* Fe4Ni2InGa [P-4m2]: MS-B86bl density of states within about 0.2 eV of the Fermi energy 0.515 states/eV per atom, spin polarization ratio near the Fermi energy -12.94 %, maximum spin magnetic moment on a single atom 2.812 μ_B
* Pb2Sn2AsSb3 [C2/m]: r2SCAN meta-GGA ΔE_f 0.0 eV/atom
* PtPdNiGa [Pmmm]: DFT-LDA average volume per atom 13 Å^3/atom
* alpha-PbO [P4/nmm], +2.25% shear strain between [100] and [001]: r2SCAN+rVV10 effective mass of electrons 0.33 mₑ